First-principles data

Q: What does transition-state theory on ωB97M-V//r2SCAN+rVV10 give for H2O adsorbed on a full inhibitor layer of (dimethylamino)trimethylsilane (bound by SiMe3(NMe2) + H* → SiC3H9* + C2H7N; 3.0 per nm²) on hydroxylated monoclinic ZrO2(-111) with 4.5 bridging OH nm⁻² (surface cell area 1.33 nm²) (remark: r2SCAN+rVV10 missed its lab check on layers' densities and losses)?
A: The Arrhenius activation energy for molecular desorption (250 °C) is 0.82 eV, the log10 k_des (k_des in s⁻¹) for desorption of the intact molecule at 150 °C is 6.8, the log10 k_des (k_des in s⁻¹) for desorption of the intact molecule at 250 °C is 8.7, the log10 k_des (k_des in s⁻¹) for desorption of the intact molecule at 350 °C is 9.9 and the log10 k_des (k_des in s⁻¹) for desorption of the intact molecule at 450 °C is 10.8.

Q: What does PBEsol on rescaled r2SCAN geometries (VASP) give for Mg_Ga at the (110) APB in GaP (F-43m, #216) (translated along the interface relative to the ideal geometry, total charge -1) (remark: not checked against measurements; the reference site may not be converged)?
A: The segregation energy at the site closest to the fault plane (negative = bound) is 0.532 eV and the minimum segregation energy among sites near the fault, negative if attractive is -0.145 eV.

Task: estimate the r2SCAN+rVV10 result for an F atom (in F4W; bonded to W; one of 4 alike) of the adsorbed product of the step O-H* + O-WF5* → (O)2WF4* + HF (earlier: WF6 binds at O-H and loses F as HF) on a-SiO2 (4.1 OH/nm²) (surface coverage 0.69 nm⁻²) (remark: one small patch, and a learned potential made the glass; the surface is metastable, as it has a lower form; the product may have lower forms).
Answer: internuclear distance of the fluorine-tungsten bond 1.87 Å and height relative to the topmost heavy atom of the surface before adsorption -1.5 Å

Q: What does RPBE//rev-vdW-DF2 give for the reaction MoO2(acac)2* → MoO(acac)2* + O* on Mo(110) precovered with 3.4 C2H5 per nm² (1.75 nm² cell, acac: acetylacetonate)?
A: The activation energy (E_a) relative to the adsorbed reactant state is 0.65 eV and the transition-state energy relative to the gas-phase reactant is -0.26 eV.

Q: What does LAK on r2SCAN geometries give for an O atom (bonded to 1 Ga and 3 Zn; 3.46 Å from the defect) at interstitial H (charge -1; as H on metal; nearest metals Zn at 1.6 Å, Zn at 2.7 Å, Zn at 2.8 Å, Zn at 3.0 Å and Zn at 3.2 Å) in amorphous GaZnO_x (Ga/Zn = 1/5) (remark: such values missed their lab check; a learned potential made the glass; usually not the lowest form at this charge; includes a lasting rearrangement of the glass)?
A: The NQCC C_Q for ¹⁷O is -3.10 MHz.

Task: estimate the r2SCAN+rVV10 result for the reaction N-AlMe2* + N → N-AlMe(CH2)* + NH (hydrogen abstraction by a radical; following N-H* + AlMe3 → N-AlMe2* + CH4; the grafted Al is bonded to one N and one NH2 of the surface) on AlN(10-10) with every surface Al capped by one NH2 and every surface N by one H (cell area 0.93 nm²) (remark: not checked against measurements).
Answer: energy of the separated products relative to the separated reactants 0.64 eV, ΔE_rxn from separated reactants to products still adsorbed on the surface 0.47 eV and energy of desorption of the volatile reaction product 0.17 eV

Task: estimate the PBEsol on HSE06 geometries result for a vacancy of Si next to interstitial O in 4H-SiC (P63mc) (4H polytype, charge +1, spin 1/2, on the hexagonal site of Si, about Cs symmetry, nucleus: Si with 4 C at 1.87 to 1.90 Å, 4.57 Å from the atom with the most spin, mean of 2 alike) (remark: a lower, rearranged state exists; the isotropic part lacks core polarization).
Answer: ²⁹Si isotropic hyperfine coupling constant -10.6 MHz and anisotropic ²⁹Si hyperfine constant b (A∥ = a + 2b) -1.30 MHz

Task: estimate the rev-vdW-DF2//r2SCAN+rVV10 result for the reaction Mg* + 2 HCl(g) + TMEDA(g) → Mg vacancy holding 2 H + MgCl2(TMEDA)(g) (TMEDA = tetramethylethylenediamine) at a top Mg atom (originally bonded to 5 O) on (100)-oriented MgO with a clean surface (1.41 nm² supercell) (remark: not checked against measurements).
Answer: overall reaction energy, normalized per atom removed -1.14 eV

Q: What does HSE06 ΔSCF on r2SCAN geometries give for an O atom (of a hydroxyl; neighbours Zn at 2.03 Å (which has 4 O), Zn at 2.05 Å (4 O), Zn at 2.10 Å (4 O); H at 1.003 Å; 1.0 Å from the defect) at interstitial H (charge -1; as a hydroxyl; nearest metals Zn at 2.5 Å, Zn at 2.5 Å, Zn at 2.5 Å, Zn at 2.6 Å and Zn at 3.1 Å) in a-InGaZnO (In:Ga:Zn = 1:1:4) (remark: a learned potential made the glass; metals trap two of the electrons, and in HSE06 such forms are almost never as stable as charge +1; without the cell's charged background, about 0.2 eV higher per unit of positive charge)?
A: The E_B(O 1s) − ⟨E_B(O 1s, defect-free film)⟩ is 1.46 eV.

Q: What does r2SCAN+rVV10//rev-vdW-DF2 give for an overlayer of N(CH3)3 on Al-terminated NiAl(100) (supercell area of 1.0 nm²) (remark: not checked against measurements)?
A: The average adsorption energy per adsorbate at a coverage of 1.0 nm⁻² (negative if bound) is -1.28 eV, the average adsorption energy per adsorbate at a coverage of 2.0 nm⁻² (negative if bound) is -1.16 eV and the average adsorption energy per adsorbate at a coverage of 3.0 nm⁻² (negative if bound) is -1.02 eV.

Task: estimate the r2SCAN result for an In atom (bonded to 4 O; to 5 O without the defect; 3.37 Å from the defect) at an O vacancy holding two H (charge +2; as one H on metal and a hydroxyl; the missing O was bonded to 2 In and 1 Zn; nearest metals In at 2.0 Å, Zn at 2.5 Å, Zn at 2.8 Å, Zn at 3.7 Å and Ga at 4.0 Å) in amorphous InGaZnO4 of low density (4.75 g/cm³) (remark: such values missed their lab check, which had only other elements; a learned potential made the glass; includes a lasting rearrangement of the glass).
Answer: C_Q(¹¹⁵In) -297 MHz and quadrupolar asymmetry parameter η_Q 0.49

Task: estimate the optB88-vdW//rev-vdW-DF2 result for θ-CuAl2(001), Al-terminated: cyclo[CH2CH2CH2CH2CH]* → cyclo[CH2CH2CH2CHCH]* + H* (remark: not checked against measurements).
Answer: ΔE_r (each adsorbed species calculated separately) 0.08 eV

Q: What does PBEsol give for the band of the O-H stretch of hydrogen-bonded OH bonded to two Al (2 modes per cell) at the reacting site before the step O-H* + Hf(MeCp)2Me(OMe) → O-Hf(MeCp)2(OMe)* + CH4 on hydroxylated α-Al2O3(0001) surface with 15.3 bridging OH groups per nm² (1.4 nm² surface cell) (remark: not checked against measurements)?
A: The absolute IR intensity A per cell (E-field perpendicular to the surface) is 0.4 km/mol.

Q: What does r2SCAN+rVV10 give for a freestanding (110)-oriented HfO2 thin film 8 cation layers thick, cut from the ferroelectric orthorhombic Pca2_1 phase (polarization axis c, -1.5% applied biaxial strain, adsorbate-free) (remark: not checked against measurements)?
A: The average bond distance in metal layer 1 counting inward from the surface (mean of top and bottom) is 2.054 Å, the average bond distance in metal layer 2 counting inward from the surface (mean of top and bottom) is 2.114 Å, the average bond distance in metal layer 3 counting inward from the surface (mean of top and bottom) is 2.115 Å and the average bond distance in metal layer 4 counting inward from the surface (mean of top and bottom) is 2.119 Å.

Q: What does HSE06 ΔSCF on r2SCAN geometries give for a Ga atom (neighbours O at 1.83, 1.86, 1.86 and 1.86 Å; nearest metal Zn at 3.02 Å) in a-InGaZnO (In:Ga:Zn = 2:1:2) (defect-free, melt-quenched sample 2) (remark: not checked against measurements; a learned potential made the glass)?
A: The E_B(Ga 2p) − ⟨E_B(Ga 2p, defect-free film)⟩ is -0.02 eV.

Q: What does PBEsol ΔSCF on r2SCAN+rVV10 geometries give for an O atom (in a molecule with no bond to the surface; bonded to H and C; donating an H bond to N) of intact adsorbed HCOOH on β-Si3N4(0001) slab terminated by 6.0 NH2 and 6.0 NH per square nanometer of surface (surface coverage 0.67 nm⁻²) (remark: its lab check passed, but had no case like this)?
A: The O 1s XPS binding energy referred to the vacuum level of the surface before adsorption and calibrated to a single measured peak is 537.08 eV.